First-principles data

According to r2SCAN, a regular Si-Ge bond near the interface of SiO2 on Ge(001) (0.2 Å into the amorphous SiO2 from interface 2, total charge +1, reaction: Si-H-Ge → Si-Ge + H on a nearby anion) (remark: one path at one site in one model; an end point may not be fully relaxed; more than one step, with one saddle converged; not checked against measurements) has an activation barrier in the forward direction of 1.08 eV.

At the r2SCAN level, polar orthorhombic (Pca21) HfO2 with Sn on 6.25% of the cation sites ((001) film at -2% biaxial strain, one quasi-random Hf30Sn2O64 cell, uniform polarization reversal through the tetragonal structure) (remark: not checked against measurements) shows an energy barrier to polarisation reversal, ΔEb of 89.5 meV per formula unit, an energy of the switched state referenced to the as-built state, dopants staying on the same sites of 0.6 meV per formula unit and a spontaneous polarization Ps (half the switched charge along c) of 57.4 μC cm⁻².

According to rev-vdW-DF2, solid Mn2(C4H14NSi2)4 (C4H14NSi2 has SMILES C[SiH](C)[N-][SiH](C)C) (molecular crystal, space group P-1, 1 formula unit per primitive cell) (remark: this method missed its lab check on differences between like compounds; melting and decomposition are ignored; this method overstates metal-organics' vapor pressures, on average over tenfold; the crystal's bond lengths may be wrong, to judge by measurements; a very soft mode may overstate the entropy and pressure; this functional's sublimation energies depend on the pseudopotentials) has a log10 vapour pressure (Pa) at 25 °C of -8.5, a log10 vapour pressure (Pa) at 150 °C of 0.0, a log10 vapour pressure (Pa) at 200 °C of 2.2, a log10 vapour pressure (Pa) at 250 °C of 3.9 and an equilibrium sublimation temperature at p = 1 Torr of 472 K.

At the r2SCAN level, an In atom (bonded to 5 O; 3.69 Å from the defect) at interstitial H (charge +1; as a hydroxyl; nearest metals Ga at 2.4 Å, Ga at 2.6 Å, In at 2.8 Å, In at 3.1 Å and Zn at 3.3 Å) in amorphous InGaZnO4 with a low mass density of 5.24 g cm⁻³ (remark: such values missed their lab check, which had only other elements; a learned potential made the glass; includes a lasting rearrangement of the glass) shows a ¹¹⁵In quadrupolar coupling constant C_Q of -237 MHz and an EFG tensor asymmetry of 0.52.